r²SCAN ΔSCF on r²SCAN+rVV10 geometries run on clean MgO(100), Ti atom (in Cl3Ti; bonded to 3 Cl, and to 2 O of the surface) of the adsorbed product of the step TiCl4 → TiCl3* + Cl*, adsorption density 0.71 nm⁻² (remark: not checked against measurements; the product may have lower forms; less sure, as electrons probably drifted into a level that the hole pulls down; less sure for a transition metal in a compound) finished: core-level Ti 2p3/2 binding-energy shift (relative to Ti bonded to 4 Cl in gaseous TiCl4) = -3.27 eV, final-state (screening) part of the Ti 2p3/2 shift (relative to Ti bonded to 4 Cl in gaseous TiCl4) = -1.42 eV